{"formula": "RhNiCu2(010) surface", "sg": "No. 12", "case": "3.8 Å thin film", "xc": "HSE", "density of states within about 0.2 eV of the Fermi level [states/eV per atom]": 0.237, "spin polarisation near the Fermi level [%]": 6.00, "largest spin moment on one atom [μB]": 1.339}